Calculated properties

AuVTe4 (C2/m, monoclinic) was studied in r²SCAN+rVV10, where its computed bandgap energy equals 0.0 eV.